Compound; Symmetry; Functional; Remark; E_mix (ref. GeSiO₄ and SnSiO₄, both Pmn21) [meV per atom]
SnGeSi₂O₈; Pm; RPBE; doubtful: it includes the strain energy of another functional's geometry; 16.72